Simulation summary

## H-transfer step from adsorbed CH3CH2NHCH3 to the Ru(10-15) surface, CH3CH2NHCH3* → CH3CHNHCH3* + H*
RPBE//rev-vdW-DF2 results
remark: not checked against measurements
reaction energy E_rxn, non-interacting separate adsorbates: -0.39 eV

## Mo(CO)2(NO)* fragmentation step giving Mo(CO)(NO)* + CO* on an Mo(111) slab
optB88-vdW//rev-vdW-DF2 results
remark: this method puts whole depositions too far uphill
reaction energy E_rxn, non-interacting separate adsorbates: -0.11 eV